First-principles data

Q: What does ωB97X-D3(BJ) give for the transition state of the gas-phase protolysis Hf(N(CH3)2)3Cp + CH3OH → Hf(N(CH3)2)3(CH3O) + CpH (singlet pathway)?
A: The length of the Hf-C bond being cleaved is 2.73 Å, the Mayer bond order for the Hf-C bond being cleaved is 0.57, the length of the H-O bond being cleaved is 1.29 Å, the Mayer bond order for the H-O bond being cleaved is 0.34, the bond-forming Hf···O distance is 2.10 Å and the Mayer bond order of the forming Hf-O bond is 0.63.